gas-phase dissociative electron attachment e⁻ + CoFCl(tmeda) → CoFCl⁻ + tmeda, tmeda: tetramethylethylenediamine by PBE0-D3(BJ)//ωB97X-D3(BJ) (remark: not checked against measurements) → thermochemical threshold energy at 0 K 0.07 eV